Calculated properties

PBE+D3(BJ) run on NbWS2Se2 in Cm finished: lattice constant a = 12.29 Å, lattice constant b = 3.296 Å, lattice constant c = 5.719 Å, density = 7.239 g/cm³, mean distance to the nearest neighbour = 2.461 Å, β of the conventional cell = 98.97 °
MACE-MPA-0 (machine-learned potential) run on silver selenide(100) in Cmcm, 6.8-Å-thick slab finished: surface energy = 0.3 J/m²